Calculated properties

NH3-assisted hydrolysis of the Si–N bond in the silicon nitride cluster model Si(NHSiH3)(NH2)2-NH2 in aqueous solution, 3 added explicit waters, c(etchant) = 1 mol/L, along the associative path; ωB97M-V/C-PCM//B3LYP-D4 (remark: this method missed its lab check; the change with temperature is unreliable; ωB97M-V's Si-N barriers are far below those from measured etch rates); log10 of the reaction rate per bond in 1/s from the Eyring equation at 80 °C with 1 M etchant: -0.7
Zr–N bond scission by HCl(aq) in the Zr(OH)3-NH2 cluster model of an oxidized Zr nitride surface, pathway with the new ligand coordinating to the metal first, 3 additional explicit waters, preformed etchant complex at 1 mol/L; ωB97M-V/C-PCM//B3LYP-D4 (remark: this method missed its lab check; the change with temperature is unreliable; the metal has fewer neighbors than in many solids, so may react far more easily than its film; the metal may hold too few waters; ωB97M-V's barriers on metals are below measured ones); log10(k_Eyring/s⁻¹) per bond at 80 °C with 1 mol/L pre-associated etchant: 5.7
wet-etch step in which OH⁻ cleaves the Ge-O bond of GeH(SiH3)2-OH, a cluster representing SiGe, in aqueous solution, 3 added explicit waters, c(etchant) = 1 mol/L, along the associative path; r2SCAN-D4/SMD//B3LYP-D4 (remark: this method missed its lab check; the change with temperature is unreliable); log10 of the reaction rate per bond in 1/s from the Eyring equation at 80 °C with 1 M etchant: 6.5
the aqueous cleavage of the In-P bond of In(OH)2(H2O)-PH2 (a cluster model of InP) by HF, no further explicit waters, etchant at 1 mol/L, a path on which the metal first binds the new group; ωB97M-V/SMD//B3LYP-D4 (remark: this method missed its lab check; the metal has fewer neighbors than in many solids, so may react far more easily than its film; the metal may hold too few waters; ωB97M-V's barriers on metals are below measured ones); log10 of the reaction rate per bond in 1/s from the Eyring equation at 25 °C with 1 M etchant: -6.5
oxidation of the Ge-H bond of Ge(SiH3)3-H (SiGe cluster model) by peracetic acid(aq) with HF(aq), 3 additional explicit water molecules, 1 M preassociated etchant, single-step oxidation; LC-ωPBE-D3(BJ)/SMD//B3LYP-D4 (remark: this method missed its lab check; the change with temperature is unreliable; B3LYP-D4 and ωB97M-V disagree, so the saddle may be misplaced; ωB97M-V's barriers for Ge and SiGe are far above those from measured etch rates); log10(k_Eyring/s⁻¹) per bond at 80 °C with 1 mol/L pre-associated etchant: -10.0
HO2⁻ cleavage of the Si-O bond in Si(CH3)2(OH)-OSi(OH)3, a cluster model of low-k organosilicate glass, in aqueous solution with the O-O bond of HO2⁻ retained, 3 added explicit waters, c(etchant) = 1 mol/L, along the associative path; PBE0-D3(BJ)/SMD//B3LYP-D4 (remark: this method missed its lab check; the change with temperature is unreliable); log10 of the reaction rate per bond in 1/s from the Eyring equation at 80 °C with 1 M etchant: 2.1
the aqueous cleavage of the Ge-Ge bond of Ge(GeH3)(OH)2-GeH3 (a cluster model of germanium) by HF2⁻, 3 further explicit waters, etchant at 1 mol/L, associative path; LC-ωPBE-D3(BJ)/SMD//B3LYP-D4 (remark: this method missed its lab check; the change with temperature is unreliable; ωB97M-V's barriers for Ge and SiGe are far above those from measured etch rates); log10 of the reaction rate per bond in 1/s from the Eyring equation at 80 °C with 1 M etchant: -8.5
aqueous Ge-Si scission with OH⁻ as the etching species (GeH(SiH3)F-SiH3 cluster for SiGe), 3 added explicit waters, c(etchant) = 1 mol/L, along the associative path; LC-ωPBE-D3(BJ)/SMD//B3LYP-D4 (remark: this method missed its lab check; the change with temperature is unreliable; ωB97M-V's barriers for Ge and SiGe are far above those from measured etch rates); log10 of the reaction rate per bond in 1/s from the Eyring equation at 80 °C with 1 M etchant: -6.0
bond-cleaving attack of HF, accompanied by HCl, on the Si–N bond of the Si3N4 cluster model Si(NHSiH3)F2-NHSiH3 in water, 3 additional explicit water molecules, 1 M preassociated etchant, associative pathway; PBE0-D3(BJ)/SMD//B3LYP-D4 (remark: this method missed its lab check; the change with temperature is unreliable; ωB97M-V's Si-N barriers are far below those from measured etch rates); log10(k_Eyring/s⁻¹) per bond at 80 °C with 1 mol/L pre-associated etchant: 4.8
Si–Si bond cleavage by water in the Si cluster model Si(OH)3-SiH(SiH3)2 in the aqueous phase, in neat water with 3 additional explicit waters, associative route; ωB97M-V/C-PCM//B3LYP-D4 (remark: this method missed its lab check; the change with temperature is unreliable); log10 of the pseudo-first-order Eyring rate constant per bond in s⁻¹ at 80 °C in pure water: -2.3; log10 of the pseudo-first-order Eyring rate constant per bond in s⁻¹ at 160 °C in pure water: -1.3
Si–N bond-breaking reaction between H3PO4 and Si(NH2)3-NH2 (silicon nitride in the cluster approximation) under aqueous conditions, 2 added explicit waters, c(etchant) = 1 mol/L, along the associative path; LC-ωPBE-D3(BJ)/SMD//B3LYP-D4 (remark: this method missed its lab check; the change with temperature is unreliable; ωB97M-V's Si-N barriers are far below those from measured etch rates); log10 of the reaction rate per bond in 1/s from the Eyring equation at 80 °C with 1 M etchant: 5.3; log10 of the reaction rate per bond in 1/s from the Eyring equation at 160 °C with 1 M etchant: 7.0
the aqueous cleavage of the Si-N bond of Si(SiH3)(NH2)2-NHSiH3 (a cluster model of silicon-rich nitride) by water (helped by H3PO4), 3 further explicit waters, etchant at 1 mol/L, associative path; ωB97M-V/C-PCM//B3LYP-D4 (remark: this method missed its lab check; the change with temperature is unreliable; probably overstates the barrier, as another protonated group would leave first; another of the molecules may react from a side branch more easily; ωB97M-V's Si-N barriers are far below those from measured etch rates); log10 of the reaction rate per bond in 1/s from the Eyring equation at 80 °C with 1 M etchant: 5.0
HF2⁻-induced rupture of the Si–Si bond in the model SiGe cluster SiH2(OH)-Si(SiH3)2GeH3 in water, 3 added explicit waters, c(etchant) = 1 mol/L, along the associative path; LC-ωPBE-D3(BJ)/SMD//B3LYP-D4 (remark: this method missed its lab check; the change with temperature is unreliable; rough, as its top isn't a saddle); log10 of the reaction rate per bond in 1/s from the Eyring equation at 80 °C with 1 M etchant: 2.5
hydrolytic ring opening of the silicon nitride model cluster SiF2NH(SiH2NH)3 at the Si–N bond of SiF2-NH with H3PO4 assistance in aqueous solution, 3 added explicit waters, c(etchant) = 1 mol/L, along the associative path; ωB97M-V/C-PCM//B3LYP-D4 (remark: this method missed its lab check; the change with temperature is unreliable; ωB97M-V's Si-N barriers are far below those from measured etch rates); log10 of the reaction rate per bond in 1/s from the Eyring equation at 80 °C with 1 M etchant: -0.9; log10 of the reaction rate per bond in 1/s from the Eyring equation at 160 °C with 1 M etchant: 1.7
aqueous oxidation of the SiH-Si back bond at a corner site of an H-capped Si10 cluster modelling silicon (111), by H2O2 with HCl, 3 additional explicit water molecules, 1 M preassociated etchant, single-step oxidation; ωB97M-V/C-PCM//B3LYP-D4 (remark: this method missed its lab check; the change with temperature is unreliable); log10(k_Eyring/s⁻¹) per bond at 80 °C with 1 mol/L pre-associated etchant: -9.6
Si-C cleavage by OH⁻(aq) in SiF3-CH2CH2SiH3 (cluster model for SiC or SiCO), 3 added explicit waters, c(etchant) = 1 mol/L, along the associative path; DLPNO-CCSD(T)/CBS//B3LYP-D4 plus ωB97M-V/SMD solvation (remark: this method missed its lab check; the change with temperature is unreliable); log10 of the reaction rate per bond in 1/s from the Eyring equation at 80 °C with 1 M etchant: -9.6
hydrolytic cleavage of the silicon–germanium bond of the SiGe model compound Si(GeH3)2(OH)-GeH3 facilitated by aqueous H3PO4, reactants plus 3 explicit H2O, etchant conc. 1 M, direct non-adduct route; PBE0-D3(BJ)/SMD//B3LYP-D4 (remark: this method missed its lab check; the change with temperature is unreliable; ωB97M-V's barriers for Ge and SiGe are far above those from measured etch rates); log10 of the reaction rate per bond in 1/s from the Eyring equation at 80 °C with 1 M etchant: -3.2; log10 of the reaction rate per bond in 1/s from the Eyring equation at 160 °C with 1 M etchant: -2.4
aqueous cleavage of the Si-Si bond of SiH-Si at a corner of a ten-atom cage cut from silicon and capped with H, as on a (111) face (a cluster model of silicon) by water (helped by NH3), reactants plus 3 explicit H2O, etchant conc. 1 M, direct non-adduct route; r2SCAN-D4/SMD//B3LYP-D4 (remark: this method missed its lab check; the change with temperature is unreliable); log10 of the reaction rate per bond in 1/s from the Eyring equation at 80 °C with 1 M etchant: 0.4
Zr–N bond scission by HCl(aq) in the Zr(OH)3-NHZr(OH)3 cluster model of an oxidized Zr nitride surface, pathway with the new ligand coordinating to the metal first, 3 additional explicit waters, preformed etchant complex at 1 mol/L; r2SCAN-D4/SMD//B3LYP-D4 (remark: this method missed its lab check; the change with temperature is unreliable; the metal has fewer neighbors than in many solids, so may react far more easily than its film; the metal may hold too few waters; ωB97M-V's barriers on metals are below measured ones; forms with a further bridge, which can be much lower, were left out); log10(k_Eyring/s⁻¹) per bond at 80 °C with 1 mol/L pre-associated etchant: 6.6
aqueous cleavage of the Si-Sb bond of Si(OH)3-SbH2 (a cluster model of antimony-doped silicon) by HF, 3 added explicit waters, c(etchant) = 1 mol/L, along the associative path; LC-ωPBE-D3(BJ)/SMD//B3LYP-D4 (remark: this method missed its lab check; the change with temperature is unreliable); log10 of the reaction rate per bond in 1/s from the Eyring equation at 80 °C with 1 M etchant: 2.5
Si-H cleavage, SiH2(GeH3)-H cluster for SiGe, acid hydrolysis with H3O⁺, aqueous, reactants plus 3 explicit H2O, etchant conc. 1 M, direct non-adduct route; PBE0-D3(BJ)/SMD//B3LYP-D4 (remark: this method missed its lab check; the change with temperature is unreliable; probably too high, as the hydronium must stay beside the bond); log10 of the reaction rate per bond in 1/s from the Eyring equation at 80 °C with 1 M etchant: -7.2; log10 of the reaction rate per bond in 1/s from the Eyring equation at 160 °C with 1 M etchant: -5.1
aqueous-phase scission of the Si-O linkage by H3PO4 in the Si(CH3)(OH)2-OSiH3 cluster representing a low-κ SiCOH dielectric, 1 further explicit water, etchant at 1 mol/L, associative path; ωB97M-V/C-PCM//B3LYP-D4 (remark: this method missed its lab check; the change with temperature is unreliable); log10 of the reaction rate per bond in 1/s from the Eyring equation at 80 °C with 1 M etchant: -3.0; log10 of the reaction rate per bond in 1/s from the Eyring equation at 160 °C with 1 M etchant: -1.8
oxidation of the Si–Ge bond in the SiGe cluster model SiF3-Ge(SiH3)3 by H2O2 in aqueous solution, with 3 extra water molecules treated explicitly, 1 mol L⁻¹ etchant, oxidation via a multistep mechanism; PBE0-D3(BJ)/SMD//B3LYP-D4 (remark: this method missed its lab check; the change with temperature is unreliable; ωB97M-V's barriers for Ge and SiGe are far above those from measured etch rates); log10 of the reaction rate per bond in 1/s from the Eyring equation at 80 °C with 1 M etchant: 4.7
acid hydrolysis of the Si–O bond in the SiO2 cluster model Si(OSiH3)F2-OSiH3 by aqueous H3O⁺, 1 further explicit water, etchant at 1 mol/L, associative path; r2SCAN-D4/SMD//B3LYP-D4 (remark: this method missed its lab check; the change with temperature is unreliable; with so few waters the barrier may be far off); log10 of the reaction rate per bond in 1/s from the Eyring equation at 80 °C with 1 M etchant: -4.1; log10 of the reaction rate per bond in 1/s from the Eyring equation at 160 °C with 1 M etchant: -2.6
Si-Si bond of Si(OH)F-Si on an edge of an H-terminated ten-atom silicon cluster (a (100) surface model), oxidized by H2O2 in the presence of HCl in water, stepwise oxidation by 1 molar preassociated etchant with 3 added explicit waters; PBE0-D3(BJ)/SMD//B3LYP-D4 (remark: this method missed its lab check; the change with temperature is unreliable); log10(k_Eyring/s⁻¹) per bond at 80 °C with 1 mol/L pre-associated etchant: 1.8
the aqueous cleavage of the Si-Ge bond of Si(GeH3)(OH)2-GeH3 (a cluster model of SiGe) by HF, 4 further explicit waters, etchant at 1 mol/L, associative path; LC-ωPBE-D3(BJ)/SMD//B3LYP-D4 (remark: this method missed its lab check; the change with temperature is unreliable; ωB97M-V's barriers for Ge and SiGe are far above those from measured etch rates); log10 of the reaction rate per bond in 1/s from the Eyring equation at 80 °C with 1 M etchant: 1.0
Sn(OH)3-NHSn(OH)3 + HF2⁻ reaction in water (Sn–N cleavage, cluster model of an oxidized Sn nitride surface), 3 added explicit waters, c(etchant) = 1 mol/L, via initial addition of the new group to the metal; PBE0-D3(BJ)/SMD//B3LYP-D4 (remark: this method missed its lab check; the change with temperature is unreliable; the metal has fewer neighbors than in many solids, so may react far more easily than its film; the metal may hold too few waters; ωB97M-V's barriers on metals are below measured ones; forms with a further bridge, which can be much lower, were left out); log10 of the reaction rate per bond in 1/s from the Eyring equation at 80 °C with 1 M etchant: 2.4
TiF3-NHTi(OH)3 + HF2⁻ reaction in water (Ti–N cleavage, cluster model of an oxidized Ti nitride surface), 3 added explicit waters, c(etchant) = 1 mol/L, via initial addition of the new group to the metal; LC-ωPBE-D3(BJ)/SMD//B3LYP-D4 (remark: this method missed its lab check; the change with temperature is unreliable; the metal has fewer neighbors than in many solids, so may react far more easily than its film; the metal may hold too few waters; ωB97M-V's barriers on metals are below measured ones; forms with a further bridge, which can be much lower, were left out); log10 of the reaction rate per bond in 1/s from the Eyring equation at 80 °C with 1 M etchant: 4.3
aqueous cleavage of the Sn-O bond of Sn(CH3)(OH)2-OSn(OH)2CH3 (a cluster model of a tin-oxo resist) by two HF, pathway with the new ligand coordinating to the metal first, 3 additional explicit waters, preformed etchant complex at 1 mol/L; ωB97M-V/C-PCM//B3LYP-D4 (remark: this method missed its lab check; the metal has fewer neighbors than in many solids, so may react far more easily than its film; the metal may hold too few waters; ωB97M-V's barriers on metals are below measured ones; forms with a further bridge, which can be much lower, were left out); log10(k_Eyring/s⁻¹) per bond at 25 °C with 1 mol/L pre-associated etchant: 5.1
breaking of the Ge-Si bond in a cluster model of SiGe, Ge(SiH3)(OH)2-SiH3, on reaction with HF in the aqueous phase, reactants plus 2 explicit H2O, etchant conc. 1 M, direct non-adduct route; ωB97M-V/C-PCM//B3LYP-D4 (remark: this method missed its lab check; the change with temperature is unreliable; ωB97M-V's barriers for Ge and SiGe are far above those from measured etch rates); log10 of the reaction rate per bond in 1/s from the Eyring equation at 80 °C with 1 M etchant: -13.9
Ge(OH)3–OGe(OH)3 + H2O (aqueous Ge–O cleavage, GeO2 cluster model), without additional explicit water molecules, etchant 1 mol L⁻¹, direct path (no adduct); LC-ωPBE-D3(BJ)/SMD//B3LYP-D4 (remark: this method missed its lab check; the change with temperature is unreliable); log10 of the pseudo-first-order Eyring rate constant per bond in s⁻¹ at 80 °C in pure water: -4.0; log10 of the pseudo-first-order Eyring rate constant per bond in s⁻¹ at 160 °C in pure water: -1.9
Si-H bond scission in Si(SiH3)2(OH)-H by F⁻ and NH4⁺ in aqueous solution (model of silicon), 3 additional explicit water molecules, 1 M preassociated etchant, associative pathway; LC-ωPBE-D3(BJ)/SMD//B3LYP-D4 (remark: this method missed its lab check; the change with temperature is unreliable); log10(k_Eyring/s⁻¹) per bond at 80 °C with 1 mol/L pre-associated etchant: -0.3